Simulation summary

DFT-PBEsol predicts that FeAs2 (Pnnm) (+3% uniaxial strain along [100]) has a strain energy of 11.23 meV atom⁻¹ and a uniaxial stress σ (positive in tension) of 8.197 GPa.

PET-OMat-S (machine-learned potential) gives gamma-TiAl (P4/mmm) (+2% uniaxial strain along [110]) a strain energy of 2.267 meV atom⁻¹ and a uniaxial stress σ (positive in tension) of 2.156 GPa.

rev-vdW-DF2 predicts that C (carbon) (R-3m) (under biaxial strain of -2.4% in the (0001) plane) has a strain energy of 43.12 meV atom⁻¹ and an average in-plane stress (tensile positive) of -33.20 GPa.

PET-MAD-S 1.6 (machine-learned potential) predicts that fluorite-type SrCl2 (Fm-3m) (-1% biaxial strain in the (110) plane) has a strain energy of 1.045 meV atom⁻¹ and an average in-plane stress (tensile positive) of -0.602 GPa.

WC gives zinc-blende indium phosphide (F-43m) (under biaxial strain of +0.75% in the (111) plane) a strain energy of 1.229 meV atom⁻¹ and an average in-plane stress (tensile positive) of 0.992 GPa.

DFT-PBEsol predicts that ordered Sc0.5Ga0.5N (R-3m) (under biaxial strain of +1% in the (0001) plane, other dimensions fixed) has a strain energy of 3.425 meV atom⁻¹ and an average in-plane stress (tensile positive) of 5.400 GPa.

GFN1-xTB (tight binding) gives InAlP2 (P3m1) (-3% biaxial strain in the (0001) plane) a strain energy of 19.55 meV atom⁻¹ and an average in-plane stress (tensile positive) of -4.566 GPa.

DFT-PBEsol predicts that InAl2P2As (I-4m2) (under biaxial strain of +3% in the (001) plane) has a strain energy of 12.77 meV atom⁻¹ and an average in-plane stress (tensile positive) of 2.914 GPa.

DFT-PBEsol predicts that rutile SnO2 (P42/mnm) (-0.5% uniaxial strain along [001]) has a strain energy of 0.304 meV atom⁻¹ and a uniaxial stress σ (positive in tension) of -1.512 GPa.

DFT-PBE gives AlBP2 (P-4m2) (under biaxial strain of -2.25% in the (110) plane, other dimensions fixed) a strain energy of 14.40 meV atom⁻¹ and an average in-plane stress (tensile positive) of -6.633 GPa.

AM05 gives AlBN2 (P3m1) (under biaxial strain of -1.2% in the (10-10) plane) a strain energy of 4.348 meV atom⁻¹ and an average in-plane stress (tensile positive) of -7.134 GPa.

PET-MAD-S 1.6 (machine-learned potential) gives B2 RuGa (Pm-3m) (+2% biaxial strain in the (110) plane) a strain energy of 9.435 meV atom⁻¹ and an average in-plane stress (tensile positive) of 5.359 GPa.

MACE-MPA-0 (machine-learned potential) gives zinc-blende cadmium selenide (F-43m) (under biaxial strain of +0.8% in the (001) plane) a strain energy of 0.388 meV atom⁻¹ and an average in-plane stress (tensile positive) of 0.256 GPa.

optB88-vdW predicts that A7 antimony (under biaxial strain of -1% in the (0001) plane) has a strain energy of 1.867 meV atom⁻¹ and an average in-plane stress (tensile positive) of -0.908 GPa.

DFT (r2SCAN) predicts that L12 MgAg3 (Pm-3m) (under biaxial strain of -1.6% in the (001) plane) (remark: doubtful) has a strain energy of 1.851 meV atom⁻¹.

WC gives BeZnSe2 (R3m) (under biaxial strain of +1.5% in the (0001) plane) a strain energy of 3.583 meV atom⁻¹ and an average in-plane stress (tensile positive) of 2.104 GPa.

BKS (force field) gives alpha-quartz silica (under biaxial strain of -1.2% in the (0001) plane) a strain energy of 1.088 meV atom⁻¹ and an average in-plane stress (tensile positive) of -1.169 GPa.

modified Tersoff (force field) gives hexagonal diamond silicon (P63/mmc) (uniaxial strain ∥ [11-20]: +1.5%) a strain energy of 2.530 meV atom⁻¹ and a uniaxial stress σ (positive in tension) of 2.717 GPa.

PBEsol+D3 predicts that calcium carbide-I (uniaxial strain ∥ [110]: -3%) has a strain energy of 5.274 meV atom⁻¹ and a uniaxial stress σ (positive in tension) of -3.845 GPa.

DFT-PBEsol predicts that AlB2N2P (P3m1) (under biaxial strain of -1.5% in the (0001) plane) has a strain energy of 6.129 meV atom⁻¹ and an average in-plane stress (tensile positive) of -6.712 GPa.

DFT (r2SCAN) predicts that ScAuGe (P63mc) (under biaxial strain of -1.5% in the (0001) plane) has a strain energy of 7.335 meV atom⁻¹ and an average in-plane stress (tensile positive) of -4.346 GPa.

DFT-PBE predicts that rock-salt lead selenide (under biaxial strain of -1% in the (111) plane) has a strain energy of 1.361 meV atom⁻¹ and an average in-plane stress (tensile positive) of -0.725 GPa.

MACE-MPA-0 (machine-learned potential) predicts that TiP-type zirconium monoarsenide (under biaxial strain of +3.6% in the (0001) plane, other dimensions fixed) has a strain energy of 35.79 meV atom⁻¹ and an average in-plane stress (tensile positive) of 7.215 GPa.

PET-OMAD-S (machine-learned potential) predicts that wurtzite boron phosphide (P63mc) (under biaxial strain of +2% in the (0001) plane) has a strain energy of 11.90 meV atom⁻¹ and an average in-plane stress (tensile positive) of 7.939 GPa.

GFN1-xTB (tight binding) gives zinc-blende aluminum phosphide (F-43m) (under biaxial strain of -1.5% in the (001) plane) a strain energy of 3.181 meV atom⁻¹ and an average in-plane stress (tensile positive) of -1.620 GPa.

GFN1-xTB (tight binding) gives δ-titanium nitride (under biaxial strain of +0.5% in the (110) plane) a strain energy of 0.736 meV atom⁻¹ and an average in-plane stress (tensile positive) of 1.940 GPa.

PET-OMat-S (machine-learned potential) gives KLiTe (P4/nmm) (uniaxial strain ∥ [001]: +2%) a strain energy of 0.868 meV atom⁻¹ and a uniaxial stress σ (positive in tension) of 0.444 GPa.

SevenNet-0 (machine-learned potential) predicts that NiSi3P4 (I-42m) (under biaxial strain of +1% in the (001) plane) has a strain energy of 0.654 meV atom⁻¹ and an average in-plane stress (tensile positive) of 0.607 GPa.

DFT (LDA) predicts that zinc-blende AlAs (F-43m) (+4.5% uniaxial strain along [001], other dimensions held) has a strain energy of 15.60 meV atom⁻¹ and a uniaxial stress σ (positive in tension) of 4.912 GPa.

DFT-PBEsol gives ordered Sc0.5Al0.5N (P-4m2) (under biaxial strain of +2% in the (001) plane, other dimensions fixed) a strain energy of 10.25 meV atom⁻¹ and an average in-plane stress (tensile positive) of 6.660 GPa.

MACE-MPA-0+D3(BJ) (machine-learned potential) predicts that AlB2N3 (I-4m2) (under biaxial strain of -0.8% in the (001) plane) has a strain energy of 1.473 meV atom⁻¹ and an average in-plane stress (tensile positive) of -4.126 GPa.

DFT (LDA) gives wurtzite silicon carbide (uniaxial strain ∥ [0001]: +2.4%) a strain energy of 9.987 meV atom⁻¹ and a uniaxial stress σ (positive in tension) of 13.05 GPa.